Computed values

a shorted capacitor of polar (Pca21) Hf0.5Zr0.5O2 (001) between O-ended RuO2(100) electrodes, 8 cation planes thick, ordered alloy, rutile RuO2 strained to fit the film, abrupt single-domain model, polarization counted from cubic fluorite, with 1/2 O removed and 1/2 N added for each outermost cation at its top interface, polarized toward the top interface by RPBE on r2SCAN+rVV10 geometries (remark: the same calculation in HSE06 missed its lab check; an electrode reconstructed; the film became distorted at an interface) => electron barrier Φe at the interface with negative bound polarization charge 3.41 eV, n-type SBH (polarization into the interface) 1.73 eV, p-type Schottky barrier with polarisation pointing away from the interface 0.74 eV, Φp (P pointing toward the interface) 2.42 eV
a shorted capacitor of polar (Pca21) Hf0.5Zr0.5O2 (001) between Ti-ended TiN(111) electrodes, 8 cation planes thick, ordered alloy, rock-salt TiN strained to fit the film, abrupt single-domain model, polarization counted from cubic fluorite, with 1/2 O added and 1/2 H added for each outermost cation at its top interface, polarized toward the top interface by RPBE on r2SCAN+rVV10 geometries (remark: the same calculation in HSE06 missed its lab check) => electron barrier Φe at the interface with negative bound polarization charge 0.84 eV, n-type SBH (polarization into the interface) 0.93 eV, p-type Schottky barrier with polarisation pointing away from the interface 3.33 eV, Φp (P pointing toward the interface) 3.25 eV
short-circuited NiAl(001)/wz-Ga0.67Sc0.33N(0001)/NiAl(001) heterostructure with each electrode terminated by its Ni plane, thickness 8 cation layers, zigzag-chain ordering of the minority cation, NiAl in the CsCl structure strained to the film's in-plane lattice, single domain, abrupt interfaces by HSE06 band edges on the r2SCAN+rVV10 line-up (remark: this method missed its lab check) => electron barrier Φe at the interface with negative bound polarization charge 2.34 eV, n-type SBH (polarization into the interface) 1.93 eV, p-type Schottky barrier with polarisation pointing away from the interface 1.97 eV, Φp (P pointing toward the interface) 2.38 eV
a shorted capacitor of polar (Pca21) ZrO2 (001) between N-ended TiN(111) electrodes, 8 cation planes thick, rock-salt TiN strained to fit the film, abrupt single-domain model, polarization counted from cubic fluorite by PBEsol on r2SCAN+rVV10 geometries (remark: the same calculation in HSE06 missed its lab check; an electrode reconstructed) => electron barrier Φe at the interface with negative bound polarization charge 2.07 eV, n-type SBH (polarization into the interface) 3.59 eV, p-type Schottky barrier with polarisation pointing away from the interface 1.82 eV, Φp (P pointing toward the interface) 0.29 eV
a shorted capacitor of wurtzite Al0.86Sc0.14N (0001) between Ti(0001) electrodes, 8 cation planes thick, ordered alloy with zigzag chains of the rarer cation, hcp Ti strained to fit the film, single domain by HSE06 band edges on the r2SCAN+rVV10 line-up (remark: this method missed its lab check; an interface reacted) => electron barrier Φe at the interface with negative bound polarization charge 1.12 eV, n-type SBH (polarization into the interface) 2.25 eV, p-type Schottky barrier with polarisation pointing away from the interface 3.72 eV, Φp (P pointing toward the interface) 2.59 eV
parallel-plate capacitor of wurtzite-type Al0.67Sc0.33N(0001) with both Mo(110) plates grounded, 8 cation planes thick, ordered alloy with zigzag chains of the rarer cation, bcc Mo strained to fit the film, single domain, with 1/3 F added for each outermost cation at its top interface, polarized toward the top interface by r2SCAN+rVV10 (remark: the same calculation in HSE06 missed its lab check) => electron barrier Φe at the interface with negative bound polarization charge 1.01 eV, n-type SBH (polarization into the interface) 1.37 eV, p-type Schottky barrier with polarisation pointing away from the interface 2.31 eV, Φp (P pointing toward the interface) 1.95 eV
a shorted capacitor of tetragonal (P4mm) BaTiO3 (001) between Pt(001) electrodes, 17 cation planes thick, ending in TiO2, fcc Pt strained to fit the film, abrupt single-domain model, with Hf in place of all the outermost cations at its top interface, polarized toward the top interface by TASK on r2SCAN+rVV10 geometries (remark: the same calculation in HSE06 missed its lab check) => electron barrier Φe at the interface with negative bound polarization charge 0.50 eV, n-type SBH (polarization into the interface) 0.82 eV, p-type Schottky barrier with polarisation pointing away from the interface 2.13 eV, Φp (P pointing toward the interface) 1.81 eV
shorted metal-ferroelectric-metal structure of Pca2_1 Hf0.5Zr0.5O2(001) with O-terminated IrO2(100) as top and bottom electrodes, 8 cation planes thick, ordered alloy, rutile IrO2 strained to fit the film, abrupt single-domain model, polarization counted from cubic fluorite, with 1 O added for each outermost cation at its top interface, polarized away from the top interface by TASK on r2SCAN+rVV10 geometries (remark: the same calculation in HSE06 missed its lab check; the film became distorted at an interface) => electron barrier Φe at the interface with negative bound polarization charge 4.50 eV, n-type SBH (polarization into the interface) 2.29 eV, p-type Schottky barrier with polarisation pointing away from the interface 0.86 eV, Φp (P pointing toward the interface) 3.06 eV
a shorted capacitor of polar (Pca21) Hf0.5Zr0.5O2 (111) between Ir(111) electrodes, 6 cation planes thick, ordered alloy, fcc Ir strained to fit the film, abrupt single-domain model, polarization counted from cubic fluorite, with 1/2 O removed and 1/2 F added for each outermost cation at its top interface, polarized toward the top interface by TASK on r2SCAN+rVV10 geometries (remark: the same calculation in HSE06 missed its lab check) => electron barrier Φe at the interface with negative bound polarization charge 2.50 eV, n-type SBH (polarization into the interface) 2.46 eV, p-type Schottky barrier with polarisation pointing away from the interface 2.79 eV, Φp (P pointing toward the interface) 2.83 eV
Rh(111)/Pca2_1-Hf0.5Zr0.5O2(111)/Rh(111) junction in short circuit, 6 cation planes thick, ordered alloy, fcc Rh strained to fit the film, abrupt single-domain model, polarization counted from cubic fluorite, with 1 O removed for each outermost cation at its top interface, polarized away from the top interface by TASK on r2SCAN+rVV10 geometries (remark: the same calculation in HSE06 missed its lab check) => electron barrier Φe at the interface with negative bound polarization charge 1.95 eV, n-type SBH (polarization into the interface) 2.50 eV, p-type Schottky barrier with polarisation pointing away from the interface 3.37 eV, Φp (P pointing toward the interface) 2.82 eV
short-circuited CoSi2(001)/Hf0.5Zr0.5O2(001)/CoSi2(001) capacitor with a ferroelectric Pca2_1 film and Si-terminated electrodes, 8 cation planes thick, ordered alloy, fluorite-type CoSi2 strained to fit the film, abrupt single-domain model, polarization counted from cubic fluorite, with 1/2 O removed and 1/2 N added for each outermost cation at its top interface, polarized away from the top interface by r2SCAN+rVV10 (remark: the same calculation in HSE06 missed its lab check; the electrode is strained by up to 5.1%) => electron barrier Φe at the interface with negative bound polarization charge 1.52 eV, n-type SBH (polarization into the interface) 1.53 eV, p-type Schottky barrier with polarisation pointing away from the interface 3.06 eV, Φp (P pointing toward the interface) 3.05 eV
a shorted capacitor of tetragonal (P4mm) PbZr0.5Ti0.5O3 (001) between Rh(001) electrodes, 17 cation planes thick, ending in PbO, ordered alloy, fcc Rh strained to fit the film, single domain by PBEsol on r2SCAN+rVV10 geometries (remark: the same calculation in HSE06 missed its lab check; the electrode is strained by up to 6.0%; an interface reacted) => electron barrier Φe at the interface with negative bound polarization charge 1.02 eV, n-type SBH (polarization into the interface) 1.05 eV, p-type Schottky barrier with polarisation pointing away from the interface 1.37 eV, Φp (P pointing toward the interface) 1.34 eV
shorted MIM capacitor with Ni(001) electrodes and a tetragonal (P42/nmc) ZrO2(100) dielectric, 8 cation planes, film clamped to the polar phase's lattice, pseudocubic indices, fourfold axis in-plane along the polar phase's long axis, fcc Ni strained to the film, abrupt single-domain model by r2SCAN+rVV10 (remark: the same calculation in HSE06 missed its lab check) => two-interface average electron barrier Φe 0.99 eV, ΦBp (mean of top and bottom interfaces) 3.65 eV
short-circuited W(110)/ZrO2(001)/W(110) capacitor with a polar Pca2_1 film, 8 cation planes thick, bcc W strained to fit the film, abrupt single-domain model, polarization counted from cubic fluorite, with 1/2 N added for each outermost cation at its top interface, polarized toward the top interface by r2SCAN+rVV10 (remark: the same calculation in HSE06 missed its lab check) => electron barrier Φe at the interface with negative bound polarization charge 1.54 eV, n-type SBH (polarization into the interface) 1.46 eV, p-type Schottky barrier with polarisation pointing away from the interface 2.89 eV, Φp (P pointing toward the interface) 2.96 eV
short-circuited MIM structure (insulator: wurtzite Al0.86Sc0.14N(0001), electrodes: WSi2(110)), 8 cation planes thick, ordered alloy with zigzag chains of the rarer cation, tetragonal WSi2 strained to fit the film, abrupt single-domain model by TASK on r2SCAN+rVV10 geometries (remark: the same calculation in HSE06 missed its lab check; the electrode is strained by up to 7.7%; an electrode reconstructed) => electron barrier Φe at the interface with negative bound polarization charge 2.01 eV, n-type SBH (polarization into the interface) 2.45 eV, p-type Schottky barrier with polarisation pointing away from the interface 2.65 eV, Φp (P pointing toward the interface) 2.21 eV
Pt(111)/Pca2_1-Hf0.5Zr0.5O2(111)/Pt(111) junction in short circuit, 6 cation planes thick, ordered alloy, fcc Pt strained to fit the film, abrupt single-domain model, polarization counted from cubic fluorite, with 1/2 O removed and 1/2 N added for each outermost cation at its top interface, polarized toward the top interface by LDA on r2SCAN+rVV10 geometries (remark: the same calculation in HSE06 missed its lab check; an electrode reconstructed) => electron barrier Φe at the interface with negative bound polarization charge 2.03 eV, n-type SBH (polarization into the interface) 1.86 eV, p-type Schottky barrier with polarisation pointing away from the interface 1.95 eV, Φp (P pointing toward the interface) 2.12 eV
polar tetragonal (P4mm) PbTiO3(001) slab between the (001) faces of two short-circuited iron electrodes, 17 cation layers, PbO-terminated, bcc Fe strained to match the film, abrupt interfaces, single domain by HSE06 band edges on the r2SCAN+rVV10 line-up (remark: this method missed its lab check; carriers spilled into the film in r2SCAN+rVV10, so barriers and fields reflect a pinned band edge, not the interface; electrons in the film probably pin an interface's barrier) => electron barrier Φe at the interface with negative bound polarization charge 1.06 eV, n-type SBH (polarization into the interface) 0.43 eV, p-type Schottky barrier with polarisation pointing away from the interface 1.85 eV, Φp (P pointing toward the interface) 2.48 eV